Simulation summary

NaNbSeS (space group P63mc), at 600 K
functional: r2SCAN
lattice thermal conductivity: 4.8 W/m-K
isotope-pure lattice thermal conductivity (LTC): 4.9 W/m-K
phonon thermal conductivity for a grain size of 100 nm: 3.7 W/m-K
phonon thermal diffusivity: 2.3 mm²/s
volumetric heat capacity at constant volume: 2.11 MJ/(m³ K)
heat-capacity-weighted mean anharmonic linewidth relative to frequency (%): 2.0

MnP2O7 (space group #4), T = 600 K
functional: r2SCAN+U
a-axis κ_ph within one 100 nm crystallite: 2.9 W/m-K
phonon thermal conductivity in the b direction inside one 100 nm grain: 1.9 W/m-K
c-axis κ_ph within one 100 nm crystallite: 2.3 W/m-K

CsCl-type cesium auride (space group #221)
functional: r2SCAN
frequency of the highest phonon mode: 74 cm⁻¹
maximum ω_LO(Γ): 74 cm⁻¹
average phonon frequency ⟨ω⟩: 44 cm⁻¹
first-moment Debye temperature: 85 K
max. phononic bandgap width: 0 cm⁻¹
zero-point energy: 8.2 meV atom⁻¹
lab value: Debye temperature = 72 K (CsCl type, from Moessbauer data, at 1 bar, Au-197 Moessbauer)

Cu2ZnHfS4 (space group #121)
functional: r2SCAN
remark: signs depend on the cell's orientation
r41^el: -1.49 pm/V
r63^el: -1.59 pm/V

Y6ZrO12 (space group R-3)
functional: r2SCAN
average phonon frequency ⟨ω⟩: 316 cm⁻¹
first-moment Debye temperature: 605 K
max. phononic bandgap width: 84 cm⁻¹
zero-point energy: 58.7 meV atom⁻¹
c_v at 298 K: 0.471 J/g·K

ZnAlCrO4 (space group Imma), at 300 K
functional: r2SCAN+U
frequency ω at which the normalized cumulative κ_L of 100 nm grains reaches 50%: 127 cm⁻¹
frequency ω at which the normalized cumulative κ_L of 100 nm grains reaches 90%: 316 cm⁻¹

BiInSe2 (space group #12)
functional: r2SCAN+rVV10
N(E_F) with SOC: 0.04 per eV per atom

Ru2SbAs3 (space group #6)
functional: HSE06 with spin–orbit coupling
number density of carriers of each sign without doping at 300 K: 5.7e+13 cm^-3
number density of carriers of each sign without doping at 600 K: 1.2e+17 cm^-3
number density of carriers of each sign without doping at 900 K: 2.2e+18 cm^-3